First-principles data

| Formula | Symmetry | Functional | Result | expt. |
|---|---|---|---|---|
| chalcopyrite CuGaSe2 | I-42d | HSE | computed least direct gap 1.36 eV; computed band gap with spin-orbit coupling 1.30 eV; density 5.46 g/cm³; energy above competing phases -92 meV/atom | band gap 1.68 eV (bulk), band gap 1.6 eV, density 5.56 g/cm³ (chalcopyrite) |
| ZnGa₄As₄S | No. 160 | HSE | computed least direct gap 1.35 eV; density 5.00 g/cm³; energy above competing phases 21 meV/atom | - |